Simulation summary

* gas-phase reaction [B(CF3)3]2 → 2 B(CF3)3: ωB97M-V//PBE0-D3(BJ) (remark: not checked against measurements; a species has a lower, rearranged form; the dimer is a loose pair) reaction Gibbs energy, ΔrG, at T = 298 K and p = 1 bar -19 kJ/mol
* the gas-phase reaction Hf(OMe)4 + H2O → Hf(OH)(OMe)3 + MeOH: ωB97M-V//PBE0-D3(BJ) (remark: not checked against measurements) reaction Gibbs energy, ΔrG, at T = 298 K and p = 1 bar -6 kJ/mol, reaction Gibbs energy, ΔrG, at T = 500 K and p = 1 bar -16 kJ/mol, reaction Gibbs energy, ΔrG, at T = 700 K and p = 1 bar -28 kJ/mol